Calculations on the carbon–calcium complex ($\mathrm{C_{Al}}$–$\mathrm{Ca_{Al}}$) in α-Al$_{2}$O$_{3}$ (charge -1, spin 1/2, about C1 symmetry, nucleus: O with 1 C at 1.34 Å, 2 Al at 1.89 to 2.10 Å and 1 Ca at 2.11 Å, 1.34 Å from the atom with the most spin) with DFT-HSE06 yield an isotropic ¹⁷O hyperfine coupling a of -41.1 MHz, an axial ¹⁷O hyperfine coupling b (A∥ = a + 2b) of -13.8 MHz, a quadrupole coupling eQVzz/h of ¹⁷O of -8.81 MHz, a field-gradient asymmetry η of 0.21, a net spin on the atom (in its Voronoi cell) of 0.070 electrons and a net s spin on the atom (in its PAW sphere) of 0.004 electrons.

Calculations on an osmium-on-hafnium substitution in monoclinic HfO$_{2}$ (charge +2, spin 1, about C1 symmetry, nucleus: O with 1 Os at 1.88 Å and 2 Hf at 2.22 to 2.26 Å, 1.88 Å from the atom with the most spin) with r2SCAN on HSE06 geometries (remark: in a test radical the isotropic part was over 25% off the all-electron value) yield an isotropic ¹⁷O hyperfine coupling a of -11.7 MHz and an axial ¹⁷O hyperfine coupling b (A∥ = a + 2b) of -8.17 MHz.

With PBEsol on HSE06 geometries, we obtain for Ga on Zr's site in monoclinic ZrO2 (P21/c) (charge +1, spin 1, about C1 symmetry, nucleus: O with 3 Zr at 2.03 to 2.18 Å, 2.89 Å from the atom with the most spin) (remark: a lower, rearranged state exists) an isotropic ¹⁷O hyperfine coupling a of -1.56 MHz, an axial ¹⁷O hyperfine coupling b (A∥ = a + 2b) of -3.62 MHz, a quadrupole coupling eQVzz/h of ¹⁷O of -1.04 MHz and a net spin on the atom (in its Voronoi cell) of 0.045 electrons.